DFT results

| Compound | Space group | Case | Functional | Remark | Surface energy [J/m2] |
|---|---|---|---|---|---|
| theta-CuAl2 | - | (101)-oriented surface, 7.5 Å film | r²SCAN | - | 1.19 |
| orthorhombic Sn2PbTe3 | Immm | (010)-oriented surface, 6.3 Å film | HSE | - | 0.11 |
| orthorhombic silver indium sulfide | - | (100)-oriented surface, 14.0 Å film | WC | doubtful: it includes the strain energy of another functional's geometry | 0.39 |
| tetragonal WTa2B2 | P4/mbm | (100)-oriented surface, 15.2 Å film | vdW-DF3-opt1 | doubtful: it includes the strain energy of another functional's geometry | 4.04 |
| NbPt6Ni2 | C2/m | (100) surface, 11.0 Å film | vdW-DF3-opt2 | doubtful: it includes the strain energy of another functional's geometry | 2.14 |
| In4GaAs5 | I-4 | (100) surface, 19.0 Å film | GGA-PBEsol | - | 0.79 |
| orthorhombic InSc3Mg | Cmcm | (001)-oriented surface, 9.3 Å film | PET-MAD-S 1.6 (machine-learned potential) | - | 1.18 |
| tetragonal Ir8Ti | I4/mmm | (110)-oriented surface, 23.0 Å film | OFR2 | doubtful: it includes the strain energy of another functional's geometry | 2.97 |
| MnP-type palladium monosilicide | - | (110)-oriented surface, 8.7 Å film | OFR2 | doubtful: it includes the strain energy of another functional's geometry | 1.47 |
| LaIr2GaGe | P4/nmm | (100) surface, 12.6 Å film | r²SCAN | - | 1.39 |
| orthorhombic In3Ca2 | Fdd2 | (100)-oriented surface, 8.1 Å film | HSE | doubtful: it includes the strain energy of another functional's geometry | 0.68 |
| tetragonal AuAsO4 | I-4 | (100)-oriented surface, 9.0 Å film | HSEsol+SOC | doubtful: it includes the strain energy of another functional's geometry | 0.43 |
| monoclinic OsSbTe | P21/c | (100)-oriented surface, 12.1 Å film | LDA | doubtful: it includes the strain energy of another functional's geometry | 1.23 |
| orthorhombic Al3Ag | Pmmn | (010)-oriented surface, 6.0 Å film | GGA-PBEsol | - | 1.16 |
| hexagonal InHf5 | P-62m | (10-10)-oriented surface, 14.1 Å film | LDA | doubtful: it includes the strain energy of another functional's geometry | 2.47 |
| rhombohedral HgCd4Se2Te3 | R3m | (010)-oriented surface, 4.5 Å film | r²SCAN+D3(BJ) | doubtful: it includes the strain energy of another functional's geometry | 0.31 |
| rhombohedral Ag3Au2 | R-3m | (10-11)-oriented surface, 9.9 Å film | PET-MAD-S 1.6 (machine-learned potential) | - | 1.07 |
| monoclinic Sn2Au2Sr | P21/m | (010)-oriented surface, 4.6 Å film | r²SCAN+SOC | doubtful: it includes the strain energy of another functional's geometry | 0.62 |
| Tl5Cl3Br2 | C2/m | (010) surface, 8.8 Å film | HSE | - | 0.11 |
| orthorhombic PdRb2Cl3I | Amm2 | (110)-oriented surface, 8.2 Å film | r²SCAN | - | 0.19 |
| tetragonal Sn3FeLa | I4mm | (100)-oriented surface, 4.7 Å film | GGA-PBEsol | - | 0.92 |
| CoAl3 | P42/mnm | (100) surface, 6.2 Å film | LDA | doubtful: it includes the strain energy of another functional's geometry | 2.16 |
| AuInSb | F-43m | (110) surface, 9.4 Å film | PET-OMat-S (machine-learned potential) | - | 0.30 |
| monoclinic InCuMgTe3 | Cm | (010)-oriented surface, 8.9 Å film | GGA-PBEsol | - | 0.34 |